OFR2 gives Na2ScRuO6 [I4/mmm] a density of states within about 0.4 eV of the Fermi level of 0.384 states/eV per atom.